| compound | symmetry | system | method | remark | result |
|---|---|---|---|---|---|
| surface reaction CH3NC(CH3)O_ads → CH3C(O)NCH2_ads + H_ads on single-crystal Ni(111) | - | - | harmonic transition-state theory on RPBE//rev-vdW-DF2 | - | log10(k_f/s⁻¹) at 200 °C 3.1; log10(k_f/s⁻¹) at 300 °C 4.7; log10(k_f/s⁻¹) at 400 °C 5.8; log10(k_rev/s⁻¹) at 300 °C, per site at unit coverages 7.1 |
| [Cu(C3H2O4)(H2O)3] in water | - | square pyramidal, doublet, ligand bound by 2 carboxyl O; ligand, in any protonation state: malonate | B3LYP-D4/C-PCM with no outer waters | - | O–H distance for the bond involving the most positive hydrogen atom 0.972 Å; zero-point vibrational energy 336.3 kJ/mol; CN(Cu) 5 |
| bare RuAl(110) | - | surface Ru atom (bonded to 6 Al and 4 Ru, and to Si of the adsorbate; 0.1 Å above the adsorbate-free surface's top heavy atom; one of 2 alike) beside intact adsorbed SiCl2, coverage 1.00 per nm² | RPBE ΔSCF on r²SCAN+rVV10 geometries | its lab check passed, but had no case like this; at best metastable, as a reacted form is lower | Ru 3d5/2 binding energy shift relative to the substrate peak 0.10 eV |
| Ir(111), with a quarter layer of O in fcc hollows (2×2) | - | C atom (bonded to 3 H and N; C-N 1.45 Å; one of 2 alike) of intact adsorbed Ta(NMe2)5, coverage 0.98 per nm² | RPBE ΔSCF on r²SCAN+rVV10 geometries | not checked against measurements; at best metastable, as a reacted form is lower | C 1s core-level shift (CLS) referenced to C bonded to 3 H and N in a free Ta(NMe2)5 molecule, with the adsorbate-free substrate's work function added -0.16 eV |
| CoCp(CO)2 adsorbed on bare Rh(111) | - | coverage 1.01 per nm², intact | vdW-DF2 | at best metastable, as a reacted form is lower in r2SCAN+rVV10 | minimum C-Rh distance between adsorbate C and surface Rh 1.98 Å |
| InGaZnO4 (indium gallium zinc oxide) | P2/m, No. 10 | F interstitial defect paired with a H interstitial defect (F_{i}–H_{i}), Ga and Zn ordered in rows, charge +1, spin 1/2, about C1 symmetry | HSE06 | a lower, rearranged state exists | net spin magnetization summed over all F sites 0.01 electrons; net spin magnetization summed over all Ga sites -0.02 electrons; net spin magnetization summed over all H sites 0.00 electrons; net spin magnetization summed over all In sites 0.00 electrons; net spin magnetization summed over all O sites 1.00 electrons; net spin magnetization summed over all Zn sites 0.01 electrons |
| NMe3 adsorbed on amorphous Al2O3 with 7.2 OH per nm² | - | coverage 0.90 per nm², intact | r²SCAN+rVV10 | one small patch, and a learned potential made the glass; the surface is metastable, as it has a lower form | deformation energy of the surface 0.77 eV; distortion energy of the adsorbate, E_dist,ads 0.08 eV; interaction energy between the distorted adsorbate and distorted surface -2.26 eV; nonlocal dispersion contribution to the adsorption energy -0.36 eV |
| aqueous Si-OH at a corner of the cage Si4O6, whose other corners bear H | - | before any attack on the bond shown by the dash | ωB97M-V/SMD//B3LYP-D4 | - | Si-O Wiberg bond order (bond to the leaving group) 0.84; IAO charge on the central Si atom 1.95 e; IAO-derived partial atomic charge on the O being displaced -0.88 e; E_HOMO -12.014 eV; lowest virtual orbital energy ε_L (possibly a diffuse state) 0.717 eV |
| GaAs (gallium monoarsenide) | F-43m, No. 216 | in shear on (110) along [001], other stresses relaxed | r2SCAN | - | shortest interatomic distance d(Ga–As) at the highest stress for pairs that were neighbours before straining 2.4 Å; max. Ga-As interatomic distance at max. stress (zero-strain neighbor list) 2.80 Å |
| one adsorbed Al atom on an Mo(100) substrate | - | - | transition-state theory on PBEsol | the same calculation in r2SCAN+rVV10 missed its lab check on barriers | per-path rate constant for hopping in the lowest-barrier direction at 25 °C 1.1e-09 s⁻¹; per-path rate constant for hopping in the lowest-barrier direction at 100 °C 2.6e-05 s⁻¹; per-path rate constant for hopping in the lowest-barrier direction at 250 °C 2.5 s⁻¹; per-path rate constant for hopping in the lowest-barrier direction at 400 °C 1500 s⁻¹ |
| amorphous phase of In-Ga-Zn-O with 1:3:6 cation stoichiometry | - | O atom (bonded to 1 Ga and 2 Zn; 2.66 Å from the defect) at interstitial H (charge -1; as a hydroxyl; nearest metals Zn at 2.5 Å, Ga at 2.5 Å, In at 2.6 Å, Zn at 2.6 Å and Zn at 2.9 Å) | LAK on r²SCAN geometries | such values missed their lab check; a learned potential made the glass; metals trap two of the electrons, and in HSE06 such forms are almost never as stable as charge +1; includes a lasting rearrangement of the glass | oxygen-17 quadrupolar coupling C_Q 4.18 MHz |
| wz-GaN with a cation-site Sc concentration of 50% | - | (0001) film at +2% biaxial strain, one quasi-random Ga24Sc24N48 cell, lowest unconstrained path found for polarization reversal in 48 formula units | LDA | not checked against measurements | activation barrier for ferroelectric switching 35.7 meV per formula unit |
| an isolated pair of neutral P and Hf atoms | - | lowest electronic state found, relative to the separate atoms | scalar-relativistic ωB97M-V | not checked against measurements; lacks spin-orbit coupling, which matters here | interaction potential at an internuclear distance of 0.9 Å 191.2 eV; interaction potential at an internuclear distance of 1 Å 120.8 eV; interaction potential at an internuclear distance of 1.1 Å 76.49 eV; interaction potential at an internuclear distance of 1.2 Å 48.80 eV; interaction potential at an internuclear distance of 1.3 Å 31.36 eV; interaction potential at an internuclear distance of 1.4 Å 19.44 eV |
| Ga-doped Si (Fd-3m, 7.7×10²⁰ cm⁻³, 1.56 at.% substitutional Ga) | - | periodic array of neutral dopants, at the undoped r2SCAN lattice, no spin-orbit coupling | TASK on r²SCAN geometries | the same calculation in HSE06 missed its lab check | calculated change in the gap between the host-like VBM and CBM on doping -0.075 eV |
| Al atom adsorbed on the Al-terminated (11-1) surface of CuAl (space group C2/m) | - | top atoms shifted to the lowest form found in the cut's own cell, cell with β = 125° | r2SCAN | not checked against measurements; another, rearranged cut of this plane is lower; this form of the face wouldn't be stable in equilibrium | harmonic TST attempt frequency for the [1-10] hop 7.7 THz; magnitude of the imaginary frequency at the saddle point, along [1-10] 1.5 THz |
| gaseous TaO(NH2)3⁺ | - | doublet, cation of: triamidooxotantalum | ωB97X-D3(BJ) | - | Hirshfeld charge of the tantalum atom 0.89 e; Hirshfeld charge of the oxygen atom -0.34 e; lowest Hirshfeld charge on a single amido ligand 0.03 e; most positive Hirshfeld fragment charge of an amido ligand 0.39 e; Hirshfeld spin density on Ta -0.04; Hirshfeld spin density on O 0.00 |
| ordered Ga0.125Al0.875N | Cm, No. 8 | Zr-for-Ga substitution (ZrGa), an ordered alloy | r²SCAN with HSE06 band edges | a further charge may be stable; this method missed its lab check | upper limit of the stable charge-state range 1 e; q_min (lowest stable charge state) 0.00 e |
| the reaction Ta(CH3O)3* → Ta(CH3O)2* + CH3O* on Al-terminated Al3Ta(110) | - | - | rev-vdW-DF2 | this method missed its lab check | intrinsic activation energy of the surface step, from the adsorbed reactant 0.73 eV |
| diamond cubic elemental silicon | - | Ag interstitial defect (Ag_{i}), with the pure elements as reservoirs | r²SCAN with HSE06 band edges | a lower state may be missing; not checked against measurements | formation energy with the Fermi level at midgap 2.42 eV; most stable charge state with the Fermi level at midgap 1 e |
| Ge-doped monoclinic ZrO2 (P21/c) with 6.25% of cation sites substituted | - | stress-free, one quasi-random Zr30Ge2O64 cell | r²SCAN+rVV10 | - | mass density 5.806 g cm⁻³; effective phonon frequency of the polar modes 346 cm⁻¹ |
| C (carbon) | Fd-3m, No. 227 | migration of the Ge interstitial, path: the lowest for long-range travel, charge 0 | r2SCAN | a change of spin could lower the barrier; this method missed its lab check | E_m(ΔV/V_0 = -1.5%, hydrostatic strain) 7.910 eV; E_m(ΔV/V_0 = +1.5%, hydrostatic strain) 7.811 eV; activation energy for migration in the most favorable orientation, (001) biaxial strain of -2% 8.130 eV; activation energy for migration in the most favorable orientation, (001) biaxial strain of +2% 7.443 eV; migration energy at -1% strain under uniaxial stress along [110], most favorable orientation 7.781 eV; migration energy at +1% strain under uniaxial stress along [110], most favorable orientation 7.617 eV |
| aqueous cleavage of the Si-N bond of Si(OH)-NH at a corner of the cage Si4(NH)6, whose other corners bear H (a cluster model of silicon nitride) by acid hydrolysis with H3O⁺ | - | 3 further explicit waters, etchant at 1 mol/L, associative path | r²SCAN-D4/SMD//B3LYP-D4 | this method missed its lab check | Gibbs free energy of the reactant complex relative to the separated reactants at 25 °C -21.2 kJ/mol; ΔG_TS1 relative to the sum of the isolated reactants (Si–O bond making, T = 25 °C) 0.8 kJ/mol; G_rel of the intermediate (adduct, 25 °C, separated reactants as reference) -15.5 kJ/mol; Gibbs energy ΔG of the post-reactive complex relative to the reactants at infinite separation (25 °C) -130.3 kJ/mol |
| alpha-Ga2O3 | R-3c | Y on Ga's site, neutral, 1e20 defects/cm³ | r²SCAN + T-matrix and Boltzmann transport | this method missed its lab check | mode-averaged phonon scattering rate at 1.5 THz due solely to defect-induced mass disorder 0.020 ns⁻¹; mode-averaged phonon scattering rate at 2 THz due solely to defect-induced mass disorder 0.074 ns⁻¹; mode-averaged phonon scattering rate at 3 THz due solely to defect-induced mass disorder 0.66 ns⁻¹; mode-averaged phonon scattering rate at 4 THz due solely to defect-induced mass disorder 4.8 ns⁻¹; mode-averaged phonon scattering rate at 6 THz due solely to defect-induced mass disorder 5.6 ns⁻¹; mode-averaged phonon scattering rate at 8 THz due solely to defect-induced mass disorder 6.7 ns⁻¹ |
| SiH3SiH adsorbed on Si-terminated tetragonal MoSi2(112) | - | - | r²SCAN+rVV10//rev-vdW-DF2 | the same calculation in rev-vdW-DF2 missed its lab check | formation energy w.r.t. SiH4(g) + H2(g) -0.84 eV |